Crystal & Space group & System & Functional & Remark & Result \\
\hline
Mn(PO$_4$)F & P$\bar{1}$ & (10$\bar{1}$) surface, terminated by O over PO & r2SCAN+U & - & displacement of surface oxygen atoms away from the middle of the slab 0.18 Å \\
Ca13Rh2 & P-1 & (10-3) surface, ending in Ca (out of Ca13Rh2) over Ca12Rh2 (out of Ca13Rh2) and Ca13Rh2 & r2SCAN & - & displacement of surface calcium atoms away from the middle of the slab -0.05 Å \\
MnCoB$_3$ & Cmcm & (131) surface, terminated by CoB$_3$ over Mn & r2SCAN & - & displacement of surface boron atoms away from the middle of the slab -0.05 Å; displacement of surface cobalt atoms away from the middle of the slab -0.18 Å \\
Ti$_2$Cu$_3$ & P4/nmm & (100) surface, terminated by Ti$_2$Cu$_3$ over Ti$_2$Cu$_3$ & r2SCAN & - & displacement of surface titanium atoms away from the middle of the slab -0.06 Å; displacement of surface copper atoms away from the middle of the slab -0.08 Å \\
K2SrP4O12 & I-4 & (100) surface, ending in O over half a plane of O, P, 3 O, P and O & r2SCAN & - & displacement of surface oxygen atoms away from the middle of the slab -0.07 Å \\
BiScO$_3$ & C2/m & (010) surface, terminated by BiScO$_3$ over BiScO$_3$ & r2SCAN & - & displacement of surface bismuth atoms away from the middle of the slab -0.10 Å; displacement of surface scandium atoms away from the middle of the slab -0.16 Å \\
Ba2BiInSe5 & Cmc21 & (100) surface, ending in half a plane of Ba2BiInSe5 over Ba2BiInSe5 & r2SCAN+rVV10 & - & displacement of surface barium atoms away from the middle of the slab -0.17 Å; displacement of surface bismuth atoms away from the middle of the slab -0.43 Å; displacement of surface indium atoms away from the middle of the slab -0.41 Å \\
brucite-type Ni(OH)$_2$ & - & (10$\bar{1}$0) surface, terminated by OH over Ni & r2SCAN+U+rVV10 & - & displacement of surface hydrogen atoms away from the middle of the slab 0.68 Å; displacement of surface oxygen atoms away from the middle of the slab -0.17 Å \\
ScRhSi & Pnma & (101) surface, terminated by Sc$_2$Si over Rh & r2SCAN & - & displacement of surface scandium atoms away from the middle of the slab -0.09 Å; displacement of surface silicon atoms away from the middle of the slab -0.06 Å \\
YBO$_2$Se & Cmc2$_1$ & (130) surface, terminated by Se over O & r2SCAN & - & displacement of surface selenium atoms away from the middle of the slab -0.10 Å \\
CsNiBr3 & P63/mmc & (11-20) surface, ending in half a plane of CsNiBr over Br & r2SCAN+U+rVV10 & - & displacement of surface bromine atoms away from the middle of the slab 0.53 Å; displacement of surface cesium atoms away from the middle of the slab -0.25 Å; displacement of surface nickel atoms away from the middle of the slab -0.53 Å \\
Sr5Mo2N7 & P-1 & (111) surface, ending in Sr over Sr and N & r2SCAN & The ionisation energy lies outside the usual range, so it may be wrong & displacement of surface strontium atoms away from the middle of the slab -0.49 Å \\
PdAuF$_5$ & P$\bar{1}$ & (01$\bar{1}$) surface, terminated by F over F and PdAuF & r2SCAN & - & displacement of surface fluorine atoms away from the middle of the slab -0.02 Å \\
ScAlN$_2$ & Pmc2$_1$ & (110) surface, terminated by ScAlN$_2$ over ScAlN$_2$ & r2SCAN & - & displacement of surface aluminum atoms away from the middle of the slab -0.40 Å; displacement of surface scandium atoms away from the middle of the slab 0.03 Å \\
Cs$_2$PdBi$_2$ & Cmcm & (010) surface, terminated by Cs over Cs and 2 Bi & r2SCAN+rVV10 & - & displacement of surface cesium atoms away from the middle of the slab 0.05 Å \\
ScPS$_4$ & P$\bar{1}$ & (001) surface, terminated by S over S and S & r2SCAN+rVV10 & - & displacement of surface sulfur atoms away from the middle of the slab 0.01 Å \\
ErCu4Al8 & I4/mmm & (110) surface, ending in half a plane of ErCu2 over 2 Al & r2SCAN & - & displacement of surface copper atoms away from the middle of the slab -0.31 Å; displacement of surface erbium atoms away from the middle of the slab -0.22 Å \\
Cs$_2$B$_{12}$H$_{12}$ & Fm$\bar{3}$ & (111) surface, terminated by 3 H over Cs & r2SCAN & - & displacement of surface hydrogen atoms away from the middle of the slab 0.01 Å \\
MnN & Pmmn & (101) surface, terminated by 3 Mn over 2 N & r2SCAN & - & displacement of surface manganese atoms away from the middle of the slab -0.28 Å \\
Mn$_5$O$_8$ & C2/m & (100) surface, terminated by Mn over 4 O & r2SCAN+U & - & displacement of surface manganese atoms away from the middle of the slab -0.51 Å \\
C$_5$H$_3$ClCuNS & P2$_1$/c & (001) surface, terminated by H over H, C (out of CH), C (out of CN), Cl (out of CSCl), C, C, CS (out of CSCl), N (out of CN), H (out of CH), Cu and H & r2SCAN+rVV10 & - & displacement of surface hydrogen atoms away from the middle of the slab 0.20 Å \\
cubic Laves phase GdRh$_2$ & - & (100) surface, terminated by half a layer of Gd over 2 Rh & r2SCAN & - & displacement of surface gadolinium atoms away from the middle of the slab -0.23 Å \\
Ba$_2$TaO$_5$ & Pnma & (101) surface, terminated by 2 O over Ba & r2SCAN & - & displacement of surface oxygen atoms away from the middle of the slab -0.12 Å \\
LaYPd$_2$As$_2$ & P$\bar{3}$m1 & (10$\bar{1}$2) surface, terminated by As over Pd & r2SCAN & - & displacement of surface arsenic atoms away from the middle of the slab -0.07 Å \\
Y$_3$RuO$_7$ & C222$_1$ & (011) surface, terminated by O over 2 O & r2SCAN & - & displacement of surface oxygen atoms away from the middle of the slab -0.03 Å \\
ScPSe$_2$S$_2$ & P$\bar{1}$ & (001) surface, terminated by S over Se & r2SCAN+rVV10 & - & displacement of surface sulfur atoms away from the middle of the slab 0.01 Å \\
bcc Hf & - & (100) surface, terminated by Hf over Hf & r2SCAN & - & displacement of surface hafnium atoms away from the middle of the slab -0.10 Å \\
SrGaTeO5 & C2/c & (010) surface, ending in half a plane of Te over 3 O & r2SCAN & - & displacement of surface tellurium atoms away from the middle of the slab -0.27 Å \\
FeAl$_2$ & Fddd & (010) surface, terminated by Al over Fe & r2SCAN & - & displacement of surface aluminum atoms away from the middle of the slab 0.00 Å \\
CaPt$_3$Ga$_2$ & P6/mmm & (10$\bar{1}$0) surface, terminated by half a layer of CaPt over Ga & r2SCAN & - & displacement of surface calcium atoms away from the middle of the slab -0.42 Å; displacement of surface platinum atoms away from the middle of the slab -0.11 Å \\
BaFe$_2$As$_2$ & I4/mmm & (101) surface, terminated by As over Fe & r2SCAN & - & displacement of surface arsenic atoms away from the middle of the slab 0.02 Å \\
ErRuSi & Pnma & (001) surface, terminated by Er over Si & r2SCAN & - & displacement of surface erbium atoms away from the middle of the slab -0.07 Å \\